According to HSE06, Mn_Si in 4H-silicon carbide (4H polytype, charge +1, spin 1, on the hexagonal site of Si, about C3v symmetry, nucleus: C with 4 Si at 1.87 to 1.90 Å, 3.61 Å from the atom with the most spin, mean of 3 alike) (remark: may be spin-contaminated) has a principal ¹³C hyperfine value (smallest in size) of -0.02 MHz, a principal ¹³C hyperfine value (middle in size) of 0.13 MHz, a principal ¹³C hyperfine value (largest in size) of 1.75 MHz and a core-polarization part of the isotropic ¹³C hyperfine coupling of 0.05 MHz.